Relaxed structures from a DFT study of these cases:
- an N dangling bond (backed by two Si and one Ga) with O in place of the N near the interface of Si3N4 on the polar faces of Al0.25Ga0.75N
- an N dangling bond (backed by two Si and one Ga) near the interface of Si3N4 on the polar faces of Al0.25Ga0.75N

They can include metastable forms and reference structures, such as a clean host or a free molecule. Learned potentials proposed many of the starting structures, and made any amorphous part.

A periodic cell (Al20Ga55H20N145OSi50), relaxed in r2SCAN:
291
Lattice="11.4786 0 0 -0.4415 11.4701 0 -0.3003 -0.2072 23.7841" pbc="T T T"
H 7.277 10.32 0.018
N 10.195 1.202 0.475
N 0.04 6.633 0.54
N 9.172 4.409 0.679
N 6.989 1.982 0.782
N 3.83 2.717 0.833
N 0.747 3.524 0.838
N 6.088 5.029 0.765
N 2.125 8.9 0.835
N 10.562 9.683 0.817
N 4.303 11.082 0.775
N 1.635 0.418 0.945
N 3.101 5.807 0.944
N 8.302 7.372 0.917
N 5.243 8.044 0.906
N 7.468 10.425 1.004
Ga 8.742 2.498 1.238
Ga 10.139 7.859 1.327
Al 9.249 10.971 1.309
Ga 6.535 0.279 1.419
Ga 3.359 0.896 1.433
Al 0.403 1.681 1.351
Ga 5.687 3.191 1.393
Ga 10.949 4.874 1.396
Ga 7.834 5.573 1.441
Al 4.763 6.271 1.445
Ga 1.79 7.05 1.368
Al 0.839 10.189 1.407
Ga 2.577 4.099 1.452
Ga 6.986 8.634 1.537
Ga 3.901 9.333 1.489
N 9.229 10.938 3.229
N 0.358 1.756 3.269
N 8.791 2.515 3.25
N 10.965 4.846 3.309
N 10.103 7.843 3.289
N 0.862 10.076 3.32
N 6.528 0.207 3.368
N 3.492 0.955 3.38
N 5.662 3.322 3.353
N 2.577 4.057 3.401
N 7.825 5.548 3.365
N 4.826 6.33 3.368
N 1.737 7.113 3.367
N 6.949 8.614 3.447
N 3.898 9.321 3.416
Ga 1.686 0.446 3.912
Ga 10.098 1.242 3.938
Ga 6.998 2.014 3.926
Ga 9.202 4.287 3.947
Al 3.043 5.829 3.919
Ga 10.548 9.65 3.925
Ga 3.904 2.754 3.984
Ga 0.805 3.519 3.961
Al 6.088 5.057 3.97
Ga -0.031 6.609 3.985
Ga 8.332 7.343 3.971
Al 5.217 8.079 4.009
Al 2.139 8.856 3.99
Ga 7.457 10.435 3.964
Ga 4.345 11.144 4.029
N 3.002 5.843 5.846
N 1.698 0.46 5.887
N 10.1 1.226 5.894
N 6.99 1.957 5.9
N 3.898 2.75 5.928
N 0.778 3.543 5.917
N 9.255 4.299 5.898
N 6.109 5.042 5.856
N -0.027 6.556 5.937
N 8.337 7.359 5.908
N 5.194 8.129 5.89
N 2.169 8.851 5.893
N 10.539 9.651 5.88
N 7.425 10.456 5.92
N 4.372 11.129 5.983
Al 6.55 0.214 6.528
Ga 8.763 2.5 6.509
Ga 5.672 3.259 6.532
Ga 2.573 4.051 6.519
Al 10.985 4.8 6.518
Ga 7.876 5.555 6.494
Ga 4.777 6.319 6.515
Al 1.725 7.094 6.488
Ga 10.117 7.868 6.522
Ga 6.979 8.642 6.499
Al 3.897 9.366 6.522
Ga 0.839 10.145 6.54
Ga 9.214 10.915 6.539
Ga 3.457 0.963 6.561
Ga 0.39 1.737 6.553
N 6.541 0.215 8.435
N 10.995 4.786 8.414
N 7.831 5.551 8.43
N 1.732 7.095 8.378
N 6.95 8.624 8.447
N 3.929 9.329 8.412
N 3.427 1 8.526
N 0.425 1.698 8.527
N 8.76 2.501 8.453
N 5.635 3.283 8.491
N 2.616 4.006 8.481
N 4.832 6.315 8.474
N 10.112 7.901 8.463
N 0.858 10.19 8.513
N 9.218 10.912 8.501
Ga 9.203 4.311 9.032
Ga -0.031 6.595 9.024
Ga 8.32 7.356 9.011
Al 5.226 8.089 9.029
Ga 10.095 1.244 9.095
Ga 6.983 1.998 9.096
Al 3.902 2.756 9.103
Ga 0.847 3.517 9.131
Al 6.111 5.032 9.051
Ga 3.026 5.813 9.089
Ga 2.162 8.854 9.113
Ga 7.424 10.406 9.076
Ga 4.314 11.134 9.07
Al 1.724 0.451 9.169
Ga 10.578 9.675 9.159
N 6.132 5.003 10.944
N -0.009 6.634 10.945
N 8.349 7.379 10.918
N 5.217 8.089 10.914
N 3.904 2.764 11.001
N 9.198 4.306 10.954
N 2.97 5.841 11.035
N 4.274 11.05 11.012
N 1.692 0.45 11.095
N 10.076 1.295 11.057
N 7.04 1.981 11.065
N 0.822 3.493 11.128
N 2.188 8.804 11.079
N 7.438 10.412 11.059
N 10.587 9.73 11.182
Ga 10.97 4.862 11.532
Ga 6.47 0.178 11.616
Al 8.781 2.575 11.595
Ga 5.669 3.234 11.636
Ga 7.864 5.618 11.586
Ga 4.787 6.274 11.558
Ga 10.105 7.883 11.6
Ga 6.989 8.588 11.566
Al 3.935 9.268 11.611
Ga 9.18 10.993 11.605
Ga 3.482 0.97 11.713
Al 0.366 1.709 11.662
Al 1.676 7.068 11.679
Ga 2.606 4.058 11.784
Ga 0.962 10.114 11.881
H 0.233 1.522 13.233
H 3.719 1.14 13.295
N 6.069 0.033 13.441
N 8.917 2.959 13.395
N 6.981 8.288 13.448
N 10.792 5.202 13.455
N 8.072 5.782 13.499
N 5 6.121 13.456
N 1.396 7.155 13.548
N 9.996 7.816 13.488
N 4.059 8.704 13.555
N 5.555 3.16 13.717
N 2.94 4.283 13.658
O 8.866 0.168 13.829
N 1.571 9.836 13.818
H 6.527 3.4 13.946
H -0.023 4.531 13.881
Si 9.142 4.577 13.94
Si 8.399 7.428 14.008
Si 5.489 7.629 14.044
H 4.261 9.639 13.95
Si -0.212 6.844 14.118
Si 4.543 4.668 14.211
H 0.435 2.645 14.302
Si 2.383 8.35 14.318
Si 5.55 1.363 14.46
Si 6.933 11.257 14.513
Si 8.779 1.757 14.592
N 0.539 3.39 15.004
Si 2.161 3.899 15.12
Si 0.871 10.602 15.111
N 7.197 1.439 15.195
N 1.489 0.809 15.368
N 10.657 10.618 15.541
N 9.198 4.329 15.607
N 3.358 2.732 15.704
N 8.464 7.866 15.713
N 4.623 0.459 15.78
N 10.061 1.841 15.764
N 5.691 7.67 15.754
N 6.591 10.201 15.782
N 4.695 4.835 15.943
N -0.387 6.797 15.869
Si 10.607 3.453 16.031
N 2.808 8.05 16.005
Si -0.158 0.777 16.108
Si 2.983 1.174 16.146
H 9.041 5.121 16.217
N 1.94 5.256 16.244
Si 7.039 8.609 16.289
Si 4.371 7.932 16.749
Si 4.522 3.343 16.84
Si 9.804 7.596 16.751
N 1.293 10.035 16.756
Si 5.256 10.872 16.78
H 6.402 2.068 16.924
Si 0.491 5.752 17.006
Si 3.432 5.398 17.052
Si -0.364 10.198 17.154
N 4.247 9.574 17.393
N 11.065 4.209 17.471
Si 2.51 9.17 17.456
N 5.678 2.367 17.587
H 6.805 6.05 17.689
N 2.561 1.36 17.794
N 10.308 8.914 17.805
N -0.167 0.317 17.855
N 9.393 6.439 17.94
N 6.846 0.126 18.035
N 4.05 6.703 17.951
N 7.081 8.777 18.004
N 3.477 4.008 18.053
H 1.968 0.641 18.181
N 0.602 6.743 18.445
H 8.736 2.142 18.507
Si 7.923 5.996 18.645
Si 7.366 10.366 18.737
Si 2.653 2.738 18.794
Si 10.054 3.887 18.91
Si 5.908 1.281 19.01
N 9.631 2.208 18.986
N 8.347 4.431 19.195
Si 10.561 6.515 19.226
N 2.103 8.85 19.193
Si 10.352 0.684 19.273
N 8.97 10.671 19.369
Si 10.106 9.298 19.501
Si 6.495 8.13 19.567
Si 4.268 6.282 19.674
N 4.969 -0.058 19.812
N 1.282 3.031 19.828
Si 1.6 7.27 19.796
N 10.919 4.981 19.936
N 3.795 2.311 19.983
N 5.418 4.908 20.019
N 2.56 5.862 20.133
N 7.492 6.867 20.099
N 4.888 7.927 20.123
N 6.389 2.481 20.232
N 9.896 7.772 20.176
N 6.631 9.758 20.173
Si 7.102 4.049 20.293
N 2.133 0.321 20.37
Si 1.711 10.066 20.437
Si 1.115 4.657 20.471
N -0.033 9.89 20.46
Si 3.764 0.748 20.65
Si 4.884 3.376 20.61
Si 4.775 9.74 20.657
Si 1.117 1.598 20.911
N 10.979 0.937 20.999
H -0.393 10.704 20.974
Si 8.687 7.376 21.323
N 0.701 7.372 21.419
H 0.16 8.236 21.377
N 3.132 9.879 21.533
Si 7.254 10.096 21.771
N 8.36 0.285 22.017
N 7.343 4.325 22.034
N 0.768 4.832 22.186
N 9.54 6.033 22.22
N 8.198 8.748 22.179
N 4.066 0.946 22.331
N 4.502 3.652 22.269
N 5.526 10.151 22.263
H 7.557 0.83 22.353
Si 9.801 1.259 22.369
N 1.661 2.298 22.398
N 10.102 3.039 22.38
H 5.467 6.146 22.395
Si -0.168 6.246 22.5
Si 8.952 4.408 22.687
Si 5.76 4.755 22.794
Si 4.044 10.831 22.808
Si 3.417 2.416 22.896
Si 0.364 3.353 22.898
H 1.9 8.673 23.597
H 10.208 9.452 23.576
H 7.945 7.325 23.69
H 4.973 7.896 23.669

A periodic cell (Al20Ga55H20N145OSi50), relaxed in r2SCAN:
291
Lattice="11.4786 0 0 -0.4415 11.4701 0 -0.3003 -0.2072 23.7841" pbc="T T T"
H 7.271 10.313 0.014
N 10.196 1.202 0.472
N 0.04 6.632 0.537
N 9.173 4.409 0.678
N 6.989 1.981 0.777
N 3.831 2.717 0.832
N 0.749 3.523 0.835
N 6.089 5.027 0.766
N 2.123 8.898 0.834
N 10.56 9.681 0.815
N 4.303 11.081 0.772
N 1.634 0.417 0.937
N 3.099 5.805 0.94
N 8.302 7.37 0.915
N 5.241 8.042 0.905
N 7.466 10.422 0.999
Ga 8.74 2.497 1.24
Ga 10.138 7.857 1.328
Al 9.248 10.968 1.308
Ga 6.535 0.278 1.42
Ga 3.357 0.894 1.433
Al 0.403 1.679 1.351
Ga 5.688 3.188 1.396
Ga 10.95 4.872 1.398
Ga 7.834 5.571 1.445
Al 4.761 6.269 1.448
Ga 1.79 7.049 1.371
Al 0.838 10.189 1.407
Ga 2.577 4.097 1.456
Ga 6.985 8.632 1.538
Ga 3.899 9.331 1.488
N 8.788 2.512 3.248
N 9.225 10.934 3.226
N 0.355 1.752 3.267
N 10.962 4.842 3.31
N 10.101 7.838 3.287
N 0.858 10.074 3.318
N 6.525 0.204 3.366
N 3.487 0.952 3.379
N 5.659 3.317 3.354
N 2.573 4.053 3.402
N 7.823 5.543 3.366
N 4.821 6.325 3.368
N 1.733 7.109 3.368
N 6.945 8.609 3.446
N 3.894 9.317 3.413
Ga 1.681 0.442 3.919
Ga 10.095 1.238 3.939
Ga 6.996 2.01 3.93
Al 3.039 5.825 3.923
Ga 10.544 9.646 3.926
Ga 3.9 2.749 3.986
Ga 0.801 3.513 3.966
Ga 9.199 4.281 3.951
Al 6.085 5.053 3.972
Ga -0.036 6.605 3.99
Ga 8.33 7.338 3.974
Al 5.212 8.075 4.009
Al 2.134 8.853 3.992
Ga 7.453 10.431 3.965
Ga 4.34 11.14 4.029
N 2.994 5.837 5.848
N 1.689 0.454 5.891
N 10.094 1.22 5.89
N 6.986 1.952 5.901
N 3.892 2.743 5.929
N 0.77 3.536 5.921
N 9.249 4.291 5.901
N 6.104 5.036 5.857
N -0.034 6.55 5.941
N 8.333 7.351 5.909
N 5.186 8.123 5.888
N 2.16 8.846 5.894
N 10.532 9.644 5.877
N 7.418 10.449 5.915
N 4.364 11.123 5.979
Al 6.542 0.207 6.527
Ga 8.761 2.489 6.518
Ga 5.666 3.252 6.534
Ga 2.565 4.044 6.522
Al 10.978 4.794 6.524
Ga 7.871 5.548 6.498
Ga 4.771 6.313 6.515
Al 1.718 7.089 6.49
Ga 10.11 7.867 6.531
Ga 6.973 8.635 6.498
Al 3.889 9.361 6.522
Ga 0.827 10.139 6.55
Ga 9.208 10.909 6.541
Ga 3.449 0.955 6.565
Ga 0.378 1.728 6.564
N 6.529 0.209 8.426
N 10.986 4.78 8.422
N 7.825 5.539 8.435
N 1.723 7.088 8.38
N 6.941 8.61 8.438
N 3.918 9.323 8.412
N 3.417 0.99 8.528
N 0.408 1.687 8.536
N 8.758 2.488 8.462
N 5.626 3.275 8.491
N 2.605 3.997 8.482
N 4.823 6.305 8.473
N 10.104 7.9 8.472
N 0.842 10.182 8.521
N 9.207 10.903 8.488
Ga 9.195 4.296 9.04
Al 6.103 5.023 9.05
Ga -0.041 6.593 9.026
Ga 8.311 7.349 9.01
Al 5.218 8.081 9.024
Ga 10.079 1.213 9.135
Ga 6.977 1.987 9.091
Al 3.892 2.745 9.1
Ga 0.836 3.503 9.131
Ga 3.017 5.805 9.087
Ga 2.149 8.85 9.112
Ga 7.419 10.397 9.073
Ga 4.309 11.127 9.074
Al 1.712 0.442 9.175
Ga 10.553 9.685 9.193
N 6.123 4.994 10.947
N 8.341 7.367 10.919
N 5.203 8.075 10.909
N 3.892 2.753 10.999
N 9.19 4.291 10.971
N 2.962 5.831 11.035
N -0.015 6.625 10.953
N 7.41 10.393 11.012
N 4.264 11.042 11.019
N 1.68 0.442 11.101
N 10.058 1.255 11.085
N 7.031 1.973 11.056
N 0.813 3.481 11.132
N 2.175 8.797 11.08
N 10.554 9.736 11.202
Ga 10.97 4.852 11.513
Ga 6.474 0.159 11.603
Al 8.775 2.535 11.602
Ga 5.66 3.216 11.616
Ga 7.852 5.615 11.581
Ga 4.778 6.269 11.554
Ga 10.098 7.89 11.591
Ga 6.977 8.592 11.551
Al 3.925 9.26 11.601
Ga 3.47 0.956 11.718
Al 0.341 1.69 11.666
Al 1.672 7.063 11.676
Ga 2.6 4.047 11.774
Ga 9.1 10.966 11.805
Ga 0.932 10.104 11.872
H 0.248 1.56 13.248
H 3.711 1.123 13.292
N 6.149 0.083 13.442
N 8.903 2.98 13.381
N 6.979 8.272 13.429
N 10.807 5.207 13.476
N 8.081 5.796 13.52
N 5.006 6.119 13.453
N 10.003 7.814 13.482
N 4.067 8.704 13.549
N 2.948 4.289 13.649
N 1.406 7.153 13.552
O 8.475 11.179 13.606
N 5.558 3.155 13.719
N 1.579 9.831 13.818
H 6.535 3.423 13.884
H -0.002 4.534 13.881
Si 9.174 4.603 13.857
H 4.273 9.637 13.946
Si 8.404 7.455 14.003
Si 5.499 7.63 14.034
Si -0.203 6.865 14.116
Si 4.55 4.669 14.202
H 0.454 2.641 14.289
Si 2.397 8.352 14.315
Si 7.096 11.267 14.427
Si 5.604 1.359 14.45
Si 8.684 2.32 14.939
N 0.564 3.395 14.99
Si 2.184 3.915 15.113
Si 0.886 10.594 15.112
N 7.281 1.45 15.191
N 1.495 0.805 15.369
N 9.101 4.07 15.549
N 10.676 10.593 15.554
N 3.356 2.744 15.703
N 5.711 7.692 15.742
N 8.472 7.883 15.706
N 6.638 10.248 15.746
N 4.658 0.489 15.766
N 10.098 1.843 15.828
N 4.704 4.841 15.938
N -0.399 6.791 15.863
N 2.825 8.048 16.005
Si -0.151 0.742 16.111
Si 2.996 1.181 16.133
Si 10.712 3.42 16.066
H 8.667 4.676 16.239
N 1.948 5.267 16.243
Si 7.054 8.654 16.263
Si 9.796 7.596 16.748
Si 4.395 7.943 16.739
Si 5.298 10.887 16.741
Si 4.521 3.35 16.835
N 1.318 10.037 16.761
H 6.394 2.054 16.928
Si 0.506 5.787 17
Si 3.445 5.411 17.05
Si -0.336 10.184 17.167
N 4.274 9.593 17.368
N 11.055 4.258 17.46
Si 2.541 9.18 17.454
N 5.684 2.383 17.585
H 6.819 6.049 17.681
N 2.579 1.366 17.784
N 10.319 8.907 17.81
N -0.144 0.307 17.863
N 9.398 6.44 17.94
N 4.071 6.713 17.946
N 6.859 0.146 18.029
N 7.09 8.796 17.989
N 3.483 4.018 18.05
H 1.999 0.639 18.177
N 0.613 6.759 18.443
Si 7.929 6.008 18.648
H 8.691 2.158 18.685
Si 7.375 10.38 18.729
Si 2.663 2.742 18.789
Si 10.058 3.901 18.92
Si 5.909 1.284 19.009
N 9.66 2.22 18.98
N 8.349 4.434 19.189
Si 10.569 6.531 19.223
N 2.124 8.858 19.191
Si 10.371 0.685 19.272
N 8.978 10.68 19.367
Si 10.111 9.304 19.501
Si 6.503 8.146 19.553
Si 4.28 6.292 19.671
N 4.976 -0.053 19.808
N 1.286 3.037 19.817
Si 1.613 7.28 19.796
N 10.931 4.995 19.93
N 3.804 2.315 19.978
N 5.426 4.913 20.015
N 2.57 5.871 20.127
N 7.495 6.878 20.092
N 4.898 7.938 20.117
N 6.398 2.488 20.227
N 9.899 7.779 20.178
N 6.64 9.769 20.165
Si 7.101 4.06 20.294
N 2.141 0.328 20.363
Si 1.722 10.072 20.433
Si 1.126 4.664 20.469
N -0.022 9.891 20.455
Si 3.772 0.753 20.649
Si 4.889 3.381 20.61
Si 4.783 9.748 20.654
Si 1.125 1.602 20.909
N 10.99 0.934 21.002
H -0.381 10.704 20.974
Si 8.691 7.382 21.323
N 0.708 7.375 21.415
H 0.17 8.241 21.375
N 3.14 9.885 21.529
Si 7.26 10.104 21.766
N 8.366 0.293 22.011
N 7.347 4.332 22.032
N 0.773 4.836 22.182
N 9.544 6.035 22.214
N 8.202 8.755 22.175
N 4.072 0.95 22.328
N 4.506 3.656 22.266
N 5.532 10.158 22.257
H 7.565 0.833 22.361
Si 9.808 1.26 22.373
N 1.669 2.305 22.391
N 10.108 3.042 22.375
H 5.471 6.147 22.395
Si -0.164 6.249 22.5
Si 8.957 4.41 22.688
Si 5.763 4.757 22.798
Si 4.05 10.835 22.807
Si 3.422 2.419 22.896
Si 0.37 3.356 22.896
H 1.897 8.67 23.596
H 10.207 9.45 23.574
H 7.943 7.318 23.688
H 4.971 7.891 23.668

A periodic cell (Al20Ga55H20N145OSi50, charge +2), relaxed in r2SCAN:
291
Lattice="11.4786 0 0 -0.4415 11.4701 0 -0.3003 -0.2072 23.7841" pbc="T T T"
H 7.276 10.323 0.015
N 10.196 1.206 0.472
N 0.037 6.639 0.538
N 9.171 4.412 0.676
N 6.989 1.985 0.782
N 3.833 2.72 0.833
N 0.745 3.528 0.842
N 6.088 5.032 0.76
N 2.126 8.906 0.835
N 10.562 9.689 0.815
N 4.303 11.086 0.773
N 8.301 7.377 0.914
N 5.242 8.049 0.902
N 1.638 0.428 0.964
N 3.094 5.809 0.966
N 7.467 10.428 1
Ga 8.74 2.504 1.244
Ga 10.133 7.867 1.331
Al 9.247 10.973 1.311
Ga 6.538 0.281 1.425
Ga 3.372 0.901 1.444
Al 0.393 1.692 1.359
Ga 5.69 3.196 1.4
Ga 10.944 4.88 1.401
Ga 7.835 5.579 1.442
Al 4.775 6.28 1.447
Ga 1.778 7.064 1.376
Al 0.836 10.186 1.413
Ga 2.572 4.087 1.461
Ga 6.986 8.639 1.541
Ga 3.903 9.337 1.495
N 9.227 10.944 3.229
N 0.359 1.759 3.272
N 8.791 2.521 3.25
N 10.964 4.853 3.309
N 10.103 7.851 3.289
N 0.862 10.086 3.322
N 6.528 0.214 3.371
N 3.492 0.961 3.386
N 5.663 3.327 3.356
N 2.578 4.064 3.403
N 7.825 5.554 3.364
N 4.822 6.336 3.365
N 1.738 7.119 3.366
N 6.948 8.621 3.449
N 3.899 9.329 3.419
Ga 1.686 0.453 3.925
Ga 10.096 1.246 3.941
Ga 6.999 2.02 3.932
Ga 9.201 4.294 3.948
Al 3.044 5.837 3.928
Ga 10.544 9.657 3.927
Ga 3.906 2.76 3.991
Ga 0.803 3.526 3.963
Al 6.089 5.064 3.97
Ga -0.035 6.616 3.987
Ga 8.331 7.35 3.973
Al 5.218 8.087 4.013
Al 2.141 8.865 3.994
Ga 7.457 10.44 3.968
Ga 4.347 11.15 4.036
N 3.002 5.851 5.85
N 1.7 0.468 5.9
N 10.099 1.233 5.895
N 6.991 1.966 5.905
N 3.898 2.756 5.937
N 0.778 3.552 5.918
N 9.255 4.309 5.898
N 6.108 5.052 5.856
N -0.026 6.567 5.938
N 8.336 7.369 5.911
N 5.194 8.138 5.896
N 2.17 8.86 5.896
N 10.537 9.66 5.881
N 7.425 10.464 5.923
N 4.373 11.138 5.993
Al 6.554 0.223 6.531
Ga 0.385 1.748 6.549
Ga 8.766 2.51 6.508
Ga 5.675 3.27 6.528
Ga 2.571 4.061 6.518
Al 10.985 4.811 6.516
Ga 7.876 5.566 6.492
Ga 4.778 6.328 6.516
Al 1.724 7.103 6.488
Ga 10.115 7.879 6.523
Ga 6.981 8.653 6.504
Al 3.897 9.373 6.524
Ga 0.834 10.148 6.539
Ga 9.212 10.923 6.542
Ga 3.46 0.969 6.566
N 6.545 0.228 8.445
N 10.998 4.798 8.414
N 7.832 5.564 8.43
N 1.733 7.106 8.379
N 3.929 9.342 8.424
N 0.419 1.71 8.526
N 8.764 2.513 8.454
N 5.638 3.297 8.492
N 2.616 4.015 8.484
N 4.833 6.326 8.477
N 10.111 7.913 8.467
N 6.95 8.64 8.456
N 0.85 10.194 8.516
N 9.213 10.921 8.507
N 3.432 1.003 8.558
Ga 9.205 4.325 9.024
Al 6.115 5.046 9.047
Ga -0.033 6.608 9.018
Ga 8.32 7.367 9.01
Al 5.23 8.097 9.029
Al 1.702 0.454 9.141
Ga 10.091 1.25 9.098
Ga 6.99 2.017 9.086
Al 3.909 2.779 9.084
Ga 0.844 3.528 9.124
Ga 3.027 5.826 9.082
Ga 2.157 8.863 9.109
Ga 7.427 10.418 9.091
Ga 4.337 11.133 9.061
Ga 10.566 9.687 9.167
N 9.202 4.325 10.948
N 6.134 5.016 10.945
N -0.008 6.65 10.942
N 8.348 7.395 10.92
N 5.217 8.101 10.917
N 3.915 2.774 11.01
N 2.973 5.849 11.034
N 1.68 0.452 11.094
N 10.077 1.302 11.059
N 7.052 2.011 11.059
N 0.824 3.502 11.129
N 2.187 8.816 11.081
N 7.423 10.438 11.086
N 4.299 11.06 11.059
N 10.575 9.751 11.198
Ga 3.47 0.972 11.491
Ga 10.971 4.879 11.521
Ga 4.79 6.287 11.547
Ga 6.499 0.234 11.64
Al 8.796 2.595 11.579
Ga 5.694 3.256 11.641
Ga 7.871 5.633 11.584
Ga 10.104 7.896 11.596
Ga 6.989 8.602 11.568
Al 3.931 9.26 11.615
Al 0.353 1.725 11.66
Al 1.675 7.077 11.669
Ga 9.162 11.015 11.667
Ga 2.596 4.079 11.773
Ga 0.944 10.104 11.881
H 0.246 1.513 13.233
H 3.7 1.218 13.371
N 8.969 2.964 13.381
N 10.807 5.211 13.448
N 5.003 6.134 13.449
N 6.984 8.283 13.445
N 6.072 0.301 13.498
N 8.083 5.784 13.502
N 1.406 7.154 13.543
N 10.003 7.818 13.488
N 2.969 4.279 13.647
N 4.067 8.714 13.56
N 5.495 3.137 13.716
O 8.836 0.179 13.767
N 1.578 9.837 13.816
H -0.004 4.539 13.861
Si 9.162 4.585 13.939
H 6.473 3.189 14.023
Si 8.404 7.434 14.005
Si 5.5 7.637 14.04
H 4.249 9.63 13.998
Si -0.204 6.847 14.114
Si 4.574 4.678 14.195
Si 4.944 1.37 14.297
H 0.462 2.641 14.295
Si 2.387 8.345 14.313
Si 7.337 -0.057 14.586
Si 8.9 1.755 14.567
N 0.575 3.395 14.986
Si 2.189 3.897 15.101
Si 0.863 10.583 15.111
N 7.401 1.488 15.346
N 1.481 0.795 15.372
N 3.409 2.654 15.64
N 9.242 4.334 15.603
N 10.652 10.605 15.551
N 8.47 7.887 15.708
N 6.522 10.218 15.724
N 4.521 0.381 15.774
N 10.142 1.852 15.753
N 5.696 7.674 15.751
N 4.702 4.807 15.929
N -0.371 6.805 15.869
Si 10.652 3.469 16.027
N 2.813 8.038 16.004
Si -0.137 0.757 16.129
Si 2.931 1.139 16.201
H 9.065 5.113 16.222
N 1.963 5.247 16.235
Si 7.037 8.635 16.261
Si 9.806 7.596 16.745
Si 4.539 3.314 16.816
Si 4.377 7.916 16.751
N 1.295 10.024 16.756
Si 5.216 10.855 16.764
H 6.396 2.032 16.884
Si 3.456 5.383 17.043
Si 0.507 5.756 17.001
Si -0.362 10.181 17.161
N 4.237 9.554 17.401
N -0.38 4.212 17.475
Si 2.503 9.152 17.462
N 5.664 2.313 17.555
H 6.815 6.044 17.674
N 2.494 1.38 17.814
N 10.309 8.902 17.814
N -0.154 0.299 17.867
N 9.404 6.436 17.934
N 4.062 6.686 17.947
N 6.829 0.112 18.013
N 3.479 3.975 18.012
N 7.078 8.793 17.98
H 1.836 0.702 18.177
N 0.615 6.74 18.445
H 8.765 2.141 18.463
Si 7.93 5.989 18.632
Si 7.366 10.368 18.728
Si 2.649 2.745 18.811
Si 10.068 3.885 18.906
Si 5.902 1.271 18.998
N 9.647 2.206 18.968
N 8.36 4.43 19.19
Si 10.57 6.516 19.22
N 2.103 8.843 19.196
Si 10.356 0.684 19.28
N 8.967 10.674 19.364
Si 6.5 8.137 19.546
Si 10.101 9.302 19.502
Si 4.279 6.278 19.675
N 4.969 -0.067 19.802
N 1.291 3.036 19.848
Si 1.608 7.264 19.799
N 10.933 4.984 19.934
N 3.812 2.302 19.964
N 5.424 4.901 20.001
N 2.57 5.857 20.132
N 7.503 6.876 20.079
N 4.895 7.924 20.11
N 6.396 2.479 20.205
N 9.894 7.769 20.176
N 6.633 9.759 20.163
Si 7.116 4.042 20.285
N 2.13 0.32 20.372
Si 1.71 10.065 20.439
Si 1.127 4.66 20.485
N -0.037 9.885 20.463
Si 3.764 0.742 20.645
Si 4.893 3.37 20.605
Si 4.777 9.734 20.656
Si 1.116 1.593 20.923
N 10.977 0.934 21.001
H -0.398 10.695 20.985
Si 8.684 7.371 21.327
N 0.692 7.365 21.406
H 0.166 8.239 21.373
N 3.133 9.877 21.528
Si 7.254 10.1 21.766
N 8.358 0.287 22.015
N 7.344 4.319 22.023
N 0.772 4.834 22.194
N 9.54 6.028 22.212
N 8.196 8.748 22.168
N 4.07 0.945 22.323
N 4.505 3.647 22.26
N 5.526 10.149 22.254
H 7.558 0.823 22.372
Si 9.799 1.258 22.378
N 1.66 2.291 22.408
N 10.106 3.039 22.374
H 5.468 6.14 22.381
Si -0.172 6.245 22.508
Si 8.952 4.403 22.687
Si 5.763 4.752 22.792
Si 4.048 10.831 22.809
Si 3.421 2.413 22.898
Si 0.363 3.352 22.904
H 1.902 8.679 23.598
H 10.213 9.459 23.574
H 7.94 7.328 23.688
H 4.975 7.905 23.666
